## Fe2PdS4 [P-4m2]
r²SCAN+rVV10 results
net magnetization: 0.15 μB per atom

## Mn3Ni24AlGe4 [Pm-3m]
r2SCAN results
net magnetization: 0.64 μB per atom

## ZrRh4Ir [Cmmm]
r2SCAN results
net magnetization: 0.00 μB per atom

## Ag2RhHfO5 [P63mc]
r2SCAN results
remark: the magnetic order is undecided
net magnetization: 0.11 μB per atom